{"formula": "MgSn(BO₃)₂", "sg": "R3̄, no. 148", "xc": "r²SCAN with HSE06 band edges", "p-type Fermi-level pinning energy relative to the valence band maximum [eV]": 1.74, "n-type Fermi-level limit below the conduction band edge [eV]": 1.00}
{"formula": "chalcopyrite silver gallium diselenide", "sg": "I4̄2d, no. 122", "xc": "r²SCAN+rVV10 with HSE06 band edges", "p-type Fermi-level pinning energy relative to the valence band maximum [eV]": -0.25, "n-type Fermi-level limit below the conduction band edge [eV]": 0.42}
{"formula": "alpha-antimony tritelluride", "xc": "r²SCAN+rVV10 with HSE06 band edges", "p-type Fermi-level pinning energy relative to the valence band maximum [eV]": -0.53, "n-type Fermi-level limit below the conduction band edge [eV]": 0.21}
{"formula": "YAl₇N₈", "sg": "Cm, no. 8", "xc": "r²SCAN with HSE06 band edges", "p-type Fermi-level pinning energy relative to the valence band maximum [eV]": 0.65, "n-type Fermi-level limit below the conduction band edge [eV]": -0.17}
{"formula": "Sr₂Bi₂O₂S₃", "sg": "C2/m, no. 12", "xc": "r²SCAN with HSE06 band edges", "p-type Fermi-level pinning energy relative to the valence band maximum [eV]": 0.85, "n-type Fermi-level limit below the conduction band edge [eV]": 0.30}
{"formula": "NdMoO₄Br", "sg": "P1̄, no. 2", "xc": "r²SCAN with HSE06 band edges", "remark": "only lower bounds", "p-type Fermi-level pinning energy relative to the valence band maximum [eV]": 0.21}
{"formula": "Sr3AlAs3", "sg": "Cmce", "xc": "r²SCAN+rVV10 with HSE06 band edges", "p-type Fermi-level pinning energy relative to the valence band maximum [eV]": -0.21, "n-type Fermi-level limit below the conduction band edge [eV]": -0.05}
{"formula": "ordered CdSnSb₀.₅P₁.₅", "sg": "C2, no. 5", "xc": "r²SCAN+rVV10 with HSE06 band edges", "p-type Fermi-level pinning energy relative to the valence band maximum [eV]": 0.08, "n-type Fermi-level limit below the conduction band edge [eV]": -0.31}
{"formula": "K2Zr(BO3)2", "sg": "R-3m", "xc": "r²SCAN with HSE06 band edges", "remark": "only lower bounds", "p-type Fermi-level pinning energy relative to the valence band maximum [eV]": 0.09, "n-type Fermi-level limit below the conduction band edge [eV]": 0.22}
{"formula": "SbAsTeSe₂", "sg": "R3m, no. 160", "xc": "r²SCAN+rVV10 with HSE06 band edges", "p-type Fermi-level pinning energy relative to the valence band maximum [eV]": -0.23, "n-type Fermi-level limit below the conduction band edge [eV]": 0.29}
{"formula": "ScSiTe₃", "sg": "P3̄1m, no. 162", "xc": "r²SCAN+rVV10 with HSE06 band edges", "p-type Fermi-level pinning energy relative to the valence band maximum [eV]": 0.05, "n-type Fermi-level limit below the conduction band edge [eV]": -0.47}
{"formula": "Zn2TeSe", "sg": "P3m1", "xc": "r²SCAN+rVV10 with HSE06 band edges", "p-type Fermi-level pinning energy relative to the valence band maximum [eV]": -0.83, "n-type Fermi-level limit below the conduction band edge [eV]": -0.16}